formula; space group; system; theory; remark; result
Na4Cl3Br; Immm, orthorhombic; selenium dopant on a chlorine site (site 1 of 2), under -0.75% of biaxial strain in the (100) plane, 16.7% Se; PBE+D3(BJ); -; "total spin magnetic moment of the cell 1 Bohr magnetons; largest on-site spin moment 0.479 Bohr magnetons"
SrZnNF; P4/nmm; (100) surface, 7.3 Å film; PBEsol; -; ionization potential (IP) 4.64 eV
rutile vanadium dioxide (001) surface; -; 4.1 Å film; WC; -; surface energy 1.70 J/m^2
B2 MgAu; Pm-3m; (110) surface, 4.6 Å film; LDA; -; surface energy 1.30 J/m^2
SnTiSSe3; Pm, monoclinic; scandium dopant on a titanium site, 25% Sc; SCAN; doubtful; electronic density of states near the Fermi level (within about 0.4 eV) 0.259 states/eV per atom
HgCd2Se3; P3m1, trigonal; neutral cadmium vacancy (site 2 of 2), 24-atom cell, from the pure elements; PBEsol; -; formation energy E_f 3.03 eV
Hf3Zr2N5; R-3m; O substituting for N (site 1 of 3), 6.67% O; r²SCAN; -; electronic density of states near the Fermi level (within about 0.4 eV) 0.315 states/eV per atom
BeGePAs (11-20) surface; R3m, rhombohedral; 9.4 Å film; PBEsol; -; "⟨dNN⟩ 2.221 Å; slab thickness between the outermost nuclei 8.139 Å; shortest nearest-neighbor distance 2.146 Å"
Ag2BrCl; P4/mmm, tetragonal; -; PBE; -; "highest zone-center phonon frequency of the computed cell 140.6 cm⁻¹; alloy formation enthalpy from the Fm-3m parent compounds AgCl and AgBr 4.225 meV per atom"
FeCeSi (100) surface; P4/nmm, tetragonal; 6.1 Å film; PBE; -; surface energy 1.41 J/m^2
Al4CO4; Cmc21; F substituting for O (site 3 of 3), 1 in 16; LAK; doubtful: it includes the strain energy of another functional's geometry; substitution energy E_sub 3.30 eV
AlGaB2N4; Amm2; -; PBEsol; -; "empirical Vickers hardness estimate 27.07 GPa; polycrystalline longitudinal sound velocity 10.71 km s⁻¹; transverse sound velocity vt of the polycrystalline aggregate 6.377 km s⁻¹; Debye temperature from elastic constants 1042 K"
As2Sb2SeS5; -; ultrathin sheet; PBEsol; doubtful; ionization potential (IP) 5.12 eV
Fe3Sn; -; (0001) film, about 8 Å thick, with Re for the outermost Sn; r²SCAN; doubtful; E_vac − EF 4.75 eV
MoNbCN (11-20) surface; P6_3mc, hexagonal; 5.9 Å film; PBE; -; electronic density of states near the Fermi level (within about 0.2 eV) 0.529 states/eV per atom
Ga3Al5Au4; P-43m, cubic; -; SevenNet-l3i5 (machine-learned potential); -; "transverse sound velocity vt of the polycrystalline aggregate 1.217 km s⁻¹; Debye temperature from elastic constants 154.3 K"